PBE0@PBE predicts that the (010) surface plane of Ga3InP4 (space group Cm, no. 8) (t_film = 7.8 Å) has a theoretical smallest direct gap of 3.078 eV.
PBE predicts that the (100) surface plane of Cd2SnF6 (space group I4/mmm, no. 139) (t_film = 4.0 Å) has a theoretical smallest direct gap of 2.712 eV.
HSE03 predicts that the (11-20) surface plane of TiSiC2 (space group P3m1, no. 156) (t_film = 8.1 Å) has a theoretical smallest direct gap of 1.607 eV.
HSE03 predicts that an ultrathin sheet of BiSbSTe2 (space group R3m, no. 160) (3L) (remark: doubtful: the gap is so narrow that the bands may be crossed or inverted) has a theoretical smallest direct gap of 0.143 eV.